[ωB97X-D3(BJ)] the gas-phase abstraction AlCl3 + SiCl3 → AlCl2 + SiCl4: ΔS‡ (298 K, 1 bar, doublet path, vs. separated reactants) = -168.6 J/(mol K), zero-point vibrational energy contribution to the enthalpy of activation from separated reactants along the doublet path = 2.2 kJ/mol
[HSE06 ΔSCF on r2SCAN geometries] amorphous In-Ga-Zn oxide (In:Ga:Zn = 3:1:1), O atom (neighbours Ga at 1.86 Å (which has 4 O), In at 2.12 Å (5 O), In at 2.37 Å (6 O); 2.2 Å from the defect) at an O vacancy (charge +2; the missing O was bonded to 2 In and 1 Ga; nearest metals Ga at 1.9 Å, In at 2.2 Å, In at 2.2 Å, In at 3.4 Å and In at 3.8 Å) (remark: not checked against measurements; a learned potential made the glass; includes a lasting rearrangement of the glass; without the cell's charged background, about 0.2 eV higher per unit of positive charge): O 1s chemical shift in binding energy, referenced to the average of all O sites in the defect-free film = 0.12 eV